Simulation summary

amorphous indium gallium zinc oxide with an atomic ratio of In:Ga:Zn = 1:3:6, O atom (bonded to 1 In, 2 Ga and 1 Zn at 1.81 to 2.32 Å), defect-free, quenched sample 2 by HSE06 on r2SCAN geometries (remark: such values missed their lab check; a learned potential made the glass) → C_Q(¹⁷O) -4.42 MHz
a single H adatom on Ag(111) by r2SCAN+rVV10 → nearest Ag neighbor distance in the transition-state geometry of the most favorable hop 1.83 Å, hTS of the easiest hop (zero at the clean surface's outermost atom) 1.16 Å, Bader charge at the saddle point of the lowest-barrier hop -0.23 e, absolute Hirshfeld spin moment of the adatom at the saddle point of the easiest hop 0.00 Bohr magnetons
amorphous phase of ZrO2, one Ne atom, at one cell's bottleneck, centred 1.49 Å from the nearest atom of the undisturbed glass, closest contact Ne to O 2.19 Å by PBE0-D3(BJ) on r2SCAN+rVV10 geometries (remark: not checked against measurements; a learned potential made the glass; bonds of the glass change) → permeation activation energy EP (maximum along the most favorable pathway through the glass, measured from the free gas) 3.33 eV, diffusion barrier (highest point on the lowest-barrier path through the glass, relative to the lowest-energy site) 2.94 eV
L12 VRh3 by r2SCAN + Boltzmann transport with electron-phonon scattering (remark: this method missed its lab check) → phonon contribution to the electrical resistivity at 295 K 10.3 μΩ cm, EMFP at 295 K (ρλ product / phonon-limited resistivity) 9.01 nm